First-principles data

Compound & Symmetry & Method & Remark & Formation energy referenced to the P42/mnm phases of NiGa3 and FeGa3 [meV/atom] \\
\hline
Ga12Ni3Fe & Amm2, no. 38 & HSE06 & doubtful: it includes the strain energy of another functional's geometry & -7.154 \\